{"compound": "YAgTeSe", "space_group": "Cmm2, no. 35", "method": "r²SCAN+rVV10", "∂E_g/∂p [meV/GPa]": -18.0, "theoretical volume deformation potential of the band gap a_V [eV]": 0.97, "theoretical derivative of the smallest direct gap with respect to ln V [eV]": 0.97, "bulk modulus (K) [GPa]": 53.6}
{"compound": "Ba3CaRhO6", "space_group": "R-3c, no. 167", "method": "r2SCAN meta-GGA", "mean Bader atomic volume of barium [Å^3]": 23.2, "mean Bader atomic volume of calcium [Å^3]": 12.1, "mean Bader atomic volume of rhodium [Å^3]": 10.9, "mean Bader atomic volume of oxygen [Å^3]": 14.1}
{"compound": "EuPd3Al2", "space_group": "P6/mmm", "method": "r2SCAN meta-GGA", "reflectivity at 450 nm [%]": 54, "reflectivity at 550 nm [%]": 69, "reflectivity at 633 nm [%]": 71, "reflectivity at 650 nm [%]": 70}
{"compound": "NH4NaPO3F·H2O", "space_group": "Pc, no. 7", "method": "r²SCAN+rVV10 shifted to the HSE06 gap", "zero-frequency electronic refractive index": 1.48, "ε_inf": 2.19, "optical constant n at 589 nm": 1.49, "double refraction at long wavelengths": 0.023, "double refraction for 589 nm light": 0.024, "ν_d": 85}
{"compound": "Hf6GeSb2", "space_group": "P-62m, no. 189", "method": "r2SCAN meta-GGA", "shortest Hf–Ge bond length [Å]": 2.67, "shortest Hf–Sb bond length [Å]": 2.88}
{"compound": "Pt5Cu", "space_group": "C2/m, no. 12", "method": "r2SCAN meta-GGA", "modulus of rigidity [GPa]": 73.2, "elastic modulus (E) [GPa]": 200, "Poisson coefficient": 0.37, "mass density [g/cm^3]": 19.5, "bulk modulus (K) [GPa]": 253, "universal anisotropy factor A_U": 0.45}
{"compound": "Fe2O2(TeO3)", "space_group": "P21/c, no. 14", "method": "r²SCAN+U", "Bader partial charge averaged over Fe sites [e]": 1.94, "Bader partial charge averaged over Te sites [e]": 2.39, "Bader partial charge averaged over O sites [e]": -1.25}
{"compound": "Li4SrCu3F12", "space_group": "Im-3, no. 204", "method": "HSE06 hybrid DFT", "theoretical smallest valence-to-conduction band separation at the same k-point [eV]": 5.75}
{"compound": "Sc2AgSn4", "space_group": "I4/mmm, no. 139", "method": "r2SCAN meta-GGA", "Bader partial charge averaged over Sc sites [e]": 1.45, "Bader partial charge averaged over Ag sites [e]": -0.45, "Bader partial charge averaged over Sn sites [e]": -0.61}
{"compound": "MoB2O6", "space_group": "C2, no. 5", "method": "r2SCAN meta-GGA", "electron occupation of the 4d subshell per molybdenum atom": 3.4, "Mo 4d-band center vs. VBM (occupied states) [eV]": -4.73, "electron occupation of the 2p subshell per boron atom": 1.0, "B 2p-band center vs. VBM (occupied states) [eV]": -5.65, "electron occupation of the 2p subshell per oxygen atom": 4.8, "O 2p-band center vs. VBM (occupied states) [eV]": -3.08}
{"compound": "C16H12O3", "space_group": "P21", "method": "r²SCAN+rVV10", "formation energy relative to the convex hull [meV per atom]": 216, "cohesive energy per atom [eV atom⁻¹]": 5.31, "mass density [g/cm^3]": 1.47}
{"compound": "NbNiB", "space_group": "C2/m, no. 12", "method": "r2SCAN meta-GGA", "Ni quadrupolar coupling constant C_Q (absolute value) [MHz]": 1.38, "highest Ni NQR frequency [MHz]": 0.788, "principal EFG component V_zz at the B site [×10²¹ V/m²]": 0.31, "η_Q(B)": 0.26, "B quadrupolar coupling constant C_Q (absolute value) [MHz]": 0.307, "highest B NQR frequency [MHz]": 0.155}